1. SnMoS4 (space group Pmmn): PBE+D3(BJ) average volume per atom 20 Å3/atom